Simulation summary

Q: What does transition-state theory on optB88-vdW//r2SCAN+rVV10 (no better than guessing on published processes) give for the initial uptake of tetrakis(tert-butoxo)hafnium after the inhibitor (dimethylamino)trimethylsilane (100 Pa; a full layer wherever it stays) on clean Ru(0001) surface versus an a-HfO2 surface with 6.7 OH groups per nm² (precursor pressure of 10 Pa) (remark: r2SCAN+rVV10 missed its lab check on sticking probabilities; first steps on ideal surfaces, not a film's selectivity; one patch of a glass that a learned potential made; this approach missed its lab check on selectivity; uptake on HfO2 is rough; uptake on Ru(0001) may be too high)?
A: The log10 of the relative uptake rate on Ru(0001) versus HfO2 at 150 °C is 0.7 and the log10 of the relative uptake rate on Ru(0001) versus HfO2 at 250 °C is 1.1.